Within RPBE, a single Mo adatom on a single pseudomorphic layer of Ru on Cu(111) (remark: the same calculation in r2SCAN+rVV10 missed its lab check on metal adatoms; the adatom is partly embedded, or the surface buckles under it; the added element's arrangement is assumed) is found to have an adsorption energy from the free atom (negative if bound) of -5.597 eV.